* Sc3Cu3Ge2Si in P-62m: DFT (r2SCAN) Si-site Vzz 0.26 ×10²¹ V/m², EFG asymmetry (Si) 0.00
* CoIr in P2/m: DFT (r2SCAN) avg. Bader vol. (Co) 9.5 Å³, avg. Bader vol. (Ir) 15.8 Å³
* Mn3Rh4Zn in Pmmm: DFT (r2SCAN) largest local spin moment inside an integration sphere 3.77 μ_B
* NaAtO3 in Pnma: DFT (r2SCAN) number of electrons in occupied 6p states per At atom 2.1, astatine 6p band centre (filled states only, valence band top at zero) -4.38 eV, number of electrons in occupied 2p states per O atom 5.0, oxygen 2p band centre (filled states only, valence band top at zero) -1.69 eV
* Y3Rh4Zn in R-3m: DFT (r2SCAN) CIELAB lightness L* 74, CIE 1976 a* coordinate 5, CIELAB b* (+ yellow, − blue) 8, chroma C* 9
* Mg2PdSn in Pmmn: DFT (r2SCAN) ΔEf -0.41 eV atom⁻¹
* RuI2Cl in Amm2: r2SCAN+rVV10 solar absorptance αs (opaque) 71 %, luminous transmittance of a 10 nm thick film 53 %, hyperbolic window width 0.00 eV, absorptive part ε2 of the interband dielectric function averaged from 800 to 2500 nm 2.6
* Hf3VRu2 in P4/mmm: r2SCAN + SOC orbital moment per V atom (M ∥ c) -0.093 μ_B, orbital moment per Ru atom (M ∥ c) -0.002 μ_B, orbital magnetic moment of vanadium with spins along the a axis -0.099 μ_B, orbital magnetic moment of ruthenium with spins along the a axis -0.001 μ_B